Calculated properties

Within DD-PBE0 on HSE06 geometries, an oxygen divacancy (Va_{O}–Va_{O}) in α-quartz silicon dioxide (charge +1, spin 1/2, about C1 symmetry, nucleus: O with 2 Si at 1.61 to 1.62 Å, 3.41 Å from the atom with the most spin) (remark: this charge is never the stable one) is found to have an isotropic ¹⁷O hyperfine coupling a of -11.4 MHz, an axial ¹⁷O hyperfine coupling b (A∥ = a + 2b) of -1.44 MHz, a quadrupole coupling eQVzz/h of ¹⁷O of -5.51 MHz and a net spin on the atom (in its Voronoi cell) of 0.007 electrons.